Calculated properties

crystal	symmetry	functional	V0 (MLIP-relaxed structure) [Å³ per atom]	formation energy ΔEf with structures relaxed and evaluated by a machine-learned interatomic potential [eV/atom]	MLIP energy above competing phases (MLIP-relaxed structures) [meV/atom]
FeNiK2O4	I-4, No. 82	the learned potential PET-OMATPES, at its own relaxed structure and not DFT's	14.64	-1.490	48
TlPbCuO2	C2/m	the learned potential PET-MAD, at its own relaxed structure and not DFT's	22.14	-0.752	103
Cs2Mn3F12	Cm	the learned potential PET-OMATPES, at its own relaxed structure and not DFT's	18.61	-2.915	31
PaThCuO5	R3m, No. 160	the learned potential PET-MAD, at its own relaxed structure and not DFT's	16.10	-3.154	192
CrK3Te3	P6_3/mcm, No. 193	the learned potential PET-OMATPES, at its own relaxed structure and not DFT's	39.10	-0.961	121
Li3RhBi4	Im-3m	the learned potential PET-MAD, at its own relaxed structure and not DFT's	21.48	-0.237	174
AgH2F4	P2_1/c, No. 14	the learned potential PET-MAD, at its own relaxed structure and not DFT's	11.13	-1.479	23
Ag4KF4	P2_1/m, No. 11	the learned potential PET-MAD, at its own relaxed structure and not DFT's	17.14	-1.458	4